Calculated properties

compound & case & theory & remark & O 1s binding energy shift in the initial-state approximation, relative to the O mean in the pristine film [eV] & initial-state O 1s core-level binding energy shift relative to the same atom in the defect-free structure [eV] \\
\hline
amorphous In-Ga oxide (In:Ga = 1:1) & O atom (bonded to 1 In and 2 Ga; 3.16 Å from the defect) at an O vacancy (charge +2; the missing O was bonded to 1 In and 2 Ga; nearest metals Ga at 1.9 Å, In at 2.5 Å, Ga at 2.7 Å, In at 3.4 Å and Ga at 3.5 Å) & r²SCAN & not checked against measurements; a learned potential made the glass; includes a lasting rearrangement of the glass; without the cell's charged background, about 0.2 eV higher per unit of positive charge; with the core hole its sign may differ & -0.01 & -0.15 \\